Computed values

Formula & Space group & Case & Method & Remark & Result \\
\hline
the 180° domain wall on (10-10) in wurtzite Al0.917Y0.083N & - & the zigzag inversion boundary IDB*, one random arrangement of 216 sites & r2SCAN on r2SCAN+rVV10 geometries & not checked against measurements & σ$_{DW}$ 176 mJ/m²; average Peierls-type barrier for one-step motion of a flat domain wall 529 mJ/m² \\
amorphous In-Zn-O with In:Zn = 5:1 & - & O atom (bonded to 4 In; 2.66 Å from the defect) at interstitial H (charge -1; as a hydroxyl; nearest metals In at 2.5 Å, In at 2.6 Å, In at 2.6 Å, In at 2.7 Å and In at 3.0 Å) & r2SCAN & not checked against measurements; a learned potential made the glass; it may ionize in a larger cell; metals trap two of the electrons, and in HSE06 such forms are almost never as stable as charge +1; includes a lasting rearrangement of the glass; without the cell's charged background, about 0.2 eV higher per unit of positive charge; with the core hole its sign may differ & initial-state O 1s core-level binding energy shift relative to the O average in the defect-free film -0.47 eV; O 1s BE shift (initial state only, same atom, defective minus pristine) -0.06 eV \\
otherwise chlorine-terminated Si(001) 2x1 surface with rebonded SB-type steps & - & reaction CH3* + H* → CH4(g) (recombinative desorption) at two neighbouring rebonded atoms at a step's foot (Si-CH3 and Si-H), 4.73 nm² surface cell & transition-state theory on rev-vdW-DF2//r2SCAN+rVV10 & r2SCAN+rVV10 missed its lab check on barriers; a state with two lone dangling bonds may have a lower, spin-polarized form & lg(k/s⁻¹) at 400 °C -7.0; lg(k/s⁻¹) at 600 °C -2.3; lg(k/s⁻¹) at 800 °C 0.6; lg(k/s⁻¹) at 1000 °C 2.6 \\
β-Si$_{3}$N$_{4}$(0001) surface bearing 6.0 OH and 6.0 NH per square nanometer & - & ordered monolayer of the silanetriol C12H12O3Si (O-H* + R-Si(OH)3 → O-Si(OH)2R* + H2O, R = biphenyl-4-yl), coverage 2 molecules nm⁻², 1 per surface cell & BEEF-vdW on rev-vdW-DF2 geometries & not checked against measurements; the silanes aren't cross-linked & ΔE$_{rxn}$ per molecule (vs uncoated surface + gas, negative if favourable) -1.16 eV \\
InGaZnO$_{4}$ (amorphous, quench rate = 270 K/ps) & - & O atom (bonded to 3 In; 3.49 Å from the defect) at interstitial H (charge -1; as H on metal; nearest metals Ga at 1.7 Å, Zn at 1.8 Å, Zn at 2.6 Å, In at 3.0 Å and Ga at 3.1 Å) & r2SCAN & not checked against measurements; a learned potential made the glass; usually not the lowest form at this charge; without the cell's charged background, about 0.2 eV higher per unit of positive charge; with the core hole its sign may differ & initial-state O 1s core-level binding energy shift relative to the O average in the defect-free film -0.46 eV; O 1s BE shift (initial state only, same atom, defective minus pristine) -0.07 eV \\
rutile-structured TiO$_{2}$ & - & (111) film at 25% of the full misfit strain on MoO$_{2}$, space group C2/c & DD-PBE0 on r2SCAN+rVV10 geometries & not checked against measurements & theoretical energy band gap 3.06 eV \\
gas-phase dissociation AlMe3(NCMe) → AlMe3 + MeCN & - & NCMe: acetonitrile & B2GP-PLYP-D3(BJ)//ωB97X-D3(BJ) & not checked against measurements & bond dissociation energy (BDE) at 0 K 0.74 eV \\
5-layer stack of MoS2 in AbA BcB AbA BcB CaC stacking & - & site order: bottom to top, uppercase = anion & HSE06 on r2SCAN+rVV10 geometries & not checked against measurements & vacuum-aligned VBM at Γ (upper-side vacuum) -5.819 eV; proportion of the valence-band-edge state localised in layer 1 from the bottom 4 %; proportion of the valence-band-edge state localised in layer 2 from the bottom 22 %; proportion of the valence-band-edge state localised in layer 3 from the bottom 33 %; proportion of the valence-band-edge state localised in layer 4 from the bottom 31 %; proportion of the valence-band-edge state localised in layer 5 from the bottom 9 % \\
adsorbed Ti(C$_{2}$H$_{4}$)F$_{3}$ on the Al-terminated γ-TiAl(110) surface & - & - & r2SCAN+rVV10//rev-vdW-DF2 & the same calculation in rev-vdW-DF2 missed its lab check; the slab's lower magnetic state isn't used & ΔE$_{f}$ [Ti(s), CH$_{4}$(g), HF(g), H$_{2}$(g) reference] -4.87 eV \\
wurtzite GaN & P6$_{3}$mc, no. 186 & interstitial H atom ($\mathrm{H_{i}}$), charge -1, atom: Ga with 1 H at 1.82 Å and 4 N at 1.97 to 2.03 Å, 1.8 Å from the defect & HSE06 ΔSCF on r2SCAN geometries & such values missed their lab check, which had only other elements & E$_{B}$(Ga 2p) − E$_{B}$(Ga 2p, perfect crystal) -0.73 eV \\
CH$_{3}$C(CH)O* on Co(0001) & - & - & r2SCAN+rVV10//rev-vdW-DF2 & the same calculation in rev-vdW-DF2 missed its lab check & E$_{f}$ [CH$_{4}$(g)/H$_{2}$O(g)/H$_{2}$(g) reference] 2.64 eV \\
OH adsorbed at the bare (100) facet of TiN & - & intact molecule, surface coverage 0.86 nm^-2 & RPA@PBEsol//r2SCAN+rVV10 & not checked against measurements & adsorption energy, negative when adsorption is favourable -3.58 eV \\
thermal ALD of CuAl2 on Al-terminated θ-CuAl2(001) from Cu(hfac)2, then Al(N(CH3)2)3, then H2 & - & doses: 10 Pa for 2 s then 100 Pa for 10 s then 100 Pa for 10 s, with 5 s purges, hfac: hexafluoroacetylacetonate & a mean-field microkinetic model on RPBE//rev-vdW-DF2 (worse than guessing on published processes) & this model missed its lab check; the precursor already loosens a ligand as it lands; the model has no sink for the precursor's carbon, so any that stays limits growth; saturation is unsure, as dense layers rebuild the surface; no growth of CuAl2, with solid Al2O3 favoured; that may be false, as this functional puts deposition too far uphill; not yet steady & net Al gain per ALD cycle at a substrate temperature of 400 °C 0.00 atoms/nm²; net Cu gain per ALD cycle at a substrate temperature of 400 °C 0.0062 atoms/nm² \\
polar o-HfO$_{2}$ with 18.8% of the cations replaced by Sm and 4.69% of the O sites left vacant as compensation & - & stress-free, Hf$_{26}$Sm$_{6}$O$_{61}$ SQS supercell, one configuration & PBEsol & not checked against measurements; the polar phase is strongly distorted; 4f levels left out & theoretical energy band gap (counting any defect levels) 3.85 eV \\
initially bare rutile SnO2(110), after adsorbing 7.0 HCl per nm² & - & removal of one surface atom as SnCl4(g), 1.29 nm² cell & HSE06//r2SCAN+rVV10 & not checked against measurements; a rebuilt layer, which a real surface needn't reach; an upper bound; sensitive to the slab's thickness & removal energy at the easiest site found, with any ligands taken from the surface 2.61 eV \\
Au & Fm$\bar{3}$m, no. 225 & Au-site Zr at the (111) ISF, relative to the bulk site & RPBE on rescaled r2SCAN geometries (VASP) & not checked against measurements & relative energy of the site with local hexagonal stacking at a distance of 1.2 Å from the middle of the fault 0.034 eV; site energy at 3.6 Å from the fault center (cubic stacking) 0.002 eV \\
polar o-phase (Pca21) HfO$_{2}$ (101) film with 8 layers of metal ions and vacuum on both sides & - & polar c axis, coverage of 1 HF per 36 Å² on each face & HSE06 on r2SCAN+rVV10 geometries & not checked against measurements & parent-crystal ΔE vs. bulk monoclinic (P21/c) 72.4 meV per cation \\
m-ZrO$_{2}$($\bar{1}$11) hydroxylated with 4.5 bridging OH nm⁻² & - & reaction O-H* + HfCl4 → O-HfCl3* + HCl at a full inhibitor layer of butanethiol (bound by BuSH + OH* → C4H9S* + H2O; 3.0 per nm²), less one molecule per cell,, cell footprint 1.33 nm², gas pressure set to 10 Pa & transition-state theory on r2SCAN+rVV10 & not checked against measurements; from a constrained structure, not a true saddle; the products lie above the transition state; with estimated vibrations & Arrhenius activation energy E$_{a}$ with the adsorbed state as initial state, T = 250 °C 0.79 eV; log10 A (s⁻¹), reaction from the adsorbed state, 250 °C 13.1; log10 of the rate constant from the adsorbed state in s⁻¹ at 250 °C 5.5; log10 of the reactive sticking coefficient at 250 °C 0.0 \\
W & Im$\bar{3}$m, no. 229 & relaxed [100] tensile loading at a fixed hydrostatic pressure of −2 GPa, stress and strain measured from equilibrium at that pressure & r2SCAN & - & minimum W–W distance at maximum stress among atoms that are neighbors in the unstrained crystal 2.82 Å; longest W–W bond length at peak stress (bonds as defined in the unstrained crystal) 3.65 Å \\
CH$_{3}$N(CH$_{3}$)CH$_{2}$CH$_{2}$NCH$_{3}$ adsorbed on the Ni/Si termination of NiSi(111) & - & - & r2SCAN+rVV10//rev-vdW-DF2 & the same calculation in rev-vdW-DF2 missed its lab check & E$_{f}$ [CH$_{4}$(g)/NH$_{3}$(g)/H$_{2}$(g) reference] 3.49 eV \\
amorphous In-Ga-Zn oxide (In:Ga:Zn = 4:2:3) & - & O atom (bonded to 3 In and 1 Zn; 3.28 Å from the defect) at an O vacancy holding two H (charge +2; as one H on metal and a hydroxyl; the missing O was bonded to 4 In; nearest metals In at 2.1 Å, In at 2.3 Å, In at 2.6 Å, In at 2.6 Å and In at 3.3 Å) & r2SCAN & not checked against measurements; a learned potential made the glass; without the cell's charged background, about 0.2 eV higher per unit of positive charge; with the core hole its sign may differ & initial-state O 1s core-level binding energy shift relative to the O average in the defect-free film -0.17 eV; O 1s BE shift (initial state only, same atom, defective minus pristine) 0.10 eV \\
the reaction SiHI2* → SiI2* + H* on Ni-terminated δ-Ni2Si(100) (axes b < a < c) & - & - & rev-vdW-DF2 & - & Si–H distance in the transition state, breaking bond 2.63 Å; abs(ν$_{imag}$) at the TS, rigid slab 346 cm^-1; net charge on the adsorbate at the saddle point (Bader partitioning) 0.06 e; zero-point energy correction to the forward activation energy -0.07 eV \\
cubic rocksalt (B1) GaN with magnesium and titanium substituting 4.17% and 4.17% of the cations, respectively & - & stress-free, Ga$_{44}$Mg$_{2}$Ti$_{2}$N$_{48}$ SQS supercell, one configuration & r2SCAN+rVV10 & the same calculation in HSE06 missed its lab check & theoretical energy band gap (counting any defect levels) 1.37 eV \\
monoclinic Ga$_{2}$O$_{3}$ & - & Mo on the Ga site ($\mathrm{Mo_{Ga}}$), lowest-energy configuration for each charge state & DD-r2SCAN & not checked against measurements & (+1/+2) CTL above the VBM 2.53 eV; pressure derivative of the (+2/+1) level position above the valence-band maximum 4 meV/GPa; pressure coefficient of the (+2/+1) transition level relative to the conduction band, as depth below the CBM 41 meV/GPa \\